Simulation summary

* clean, 2×1-reconstructed (001) face of silicon, band of the wag of SiH2 bonded to C and Ge (mixed with the rock of CH3 bonded to Si; one mode per cell) at the reacting site after the step SiH3CH3(g) → SiH2CH3* + H* (at neighbouring atoms of two dimers in one row (bare Ge and bare Ge)), 2.4 nm² cell: DFT-PBEsol (remark: not checked against measurements; the product may have lower forms) absolute IR intensity A per cell (E-field perpendicular to the surface) 7.9 km/mol